Computed values

1. Sc4C3 (R-3m): r²SCAN+rVV10 shear modulus 62 GPa, Young's modulus 157 GPa